Calculated properties

An ultrathin sheet of Bi2SSb2Se2Te3 was studied in RPBE+D3, where its mixing energy relative to isostructural Bi2Sb2Se3Te3 and Bi2Sb2S3Te3 sheets equals -1.123 meV atom⁻¹.